ordered Cs0.5K0.375Na0.125F in R-3m, #166 / r²SCAN+SOC / valence spin splitting: 0.00 meV / valence spin splitting coefficient α: 0.00 eV Å / conduction spin splitting: 0.00 meV / conduction spin splitting coefficient α: 0.00 eV Å